1. amorphous SiO2 surface with 1.4 free OH/nm², etch step (*O)3SiF + HF(g) + HF(g) → (*O)2SiF2 + *OH + HF(g) (HF breaking the Si-O back bond, with a second HF as the proton's relay), site: Si, initial bonds: F 1.58 Å, O 1.63 Å, O 1.63 Å, O 1.65 Å, bond broken: 1.65 Å, cell area: 1.45 nm²: r2SCAN+rVV10 (remark: a lower adsorbed state, with the proton already passed, may exist; one patch of a glass that a learned potential made; one site of one small amorphous model; the surface is metastable, as it has a lower form) ZPE contribution to E_coads of both molecules before reaction 0.17 eV
2. β-Si3N4(0001) with 6.0 OH and 6.0 NH per nm², etch step (*N)2SiF2 + HF(g) + NH3(g) → (*N)SiF3 + *NH + NH3(g) (HF breaking the Si-N back bond, with NH3 as the proton's relay; once the site has reacted with 1 HF; the site also has a dative bond to *NH2), 1.50 nm² cell: r2SCAN+rVV10 (remark: a lower adsorbed state, with the proton already passed, may exist; a proton is already shared or passed in the adsorbed state; the surface is metastable, as it has a lower form) ZPE contribution to E_coads of both molecules before reaction 0.17 eV
3. Si(111) whose top-layer Si atoms each carry one H, etch step (*Si)SiCl3 + HF(g) + H2O(g) → *SiH + H2O(g) + SiCl3F(g) (HF breaking the last Si-Si back bond, with H2O as the proton's relay), surface unit cell of 1.15 nm²: r2SCAN+rVV10 zero-point correction to the joint adsorption energy of both molecules before they react 0.15 eV, reaction ZPE change, ΔZPE_rxn (separated products minus separated reactants) 0.01 eV